First-principles data

At the GGA-PBEsol level, WC-type OsB shows a ΔE<sub>f</sub> of -0.26 eV atom⁻¹.
At the optB86b-vdW level, BiSiS<sub>3</sub> (space group R-3) shows a ΔE<sub>f</sub> of -0.52 eV atom⁻¹.
At the r²SCAN+U level, ErCuO<sub>2</sub> (space group P2/c) shows a ΔE<sub>f</sub> of -2.72 eV atom⁻¹.
At the r²SCAN level, GaS (space group Pnnm) shows a ΔE<sub>f</sub> of -0.71 eV atom⁻¹. Measurements on GaS (P63/mmc) find a formation enthalpy of -209.2 kJ/mol (298 K).